First-principles data

Formula  Symmetry  Case  Functional  Remark  ⁴³Ca Fermi-contact hyperfine constant [MHz]  Anisotropic ⁴³Ca hyperfine constant b (A∥ = a + 2b) [MHz]
beta-Ga2O3  C2/m  Ca on Ga's site, charge +1, spin 1, on the Ga site with 6 O at a mean 2.00 Å, about C1 symmetry, nucleus: Ca with 6 O at 2.16 to 2.31 Å, part of the defect, 2.31 Å from the atom with the most spin  r²SCAN on HSE06 geometries  the isotropic part lacks core polarization  1.99  -0.26
wurtzite AlN  -  pair made of substitutional Ti on the Al site and substitutional Ca on the Al site, charge +1, spin 1/2, about C1 symmetry, nucleus: Ca with 5 N at 2.16 to 2.84 Å, part of the defect, 2.21 Å from the atom with the most spin  HSE06  the isotropic part lacks core polarization  -17.6  -8.57
m-HfO2  -  pair made of a vacant O site and substitutional Ca on the Hf site, charge +1, spin 1/2, on the O site with 3 Hf at a mean 2.08 Å, about C1 symmetry, nucleus: Ca with 6 O at 2.20 to 2.32 Å, part of the defect, 2.26 Å from the atom with the most spin  PBEsol on HSE06 geometries  this charge is never the stable one; the isotropic part lacks core polarization  2.10  -0.46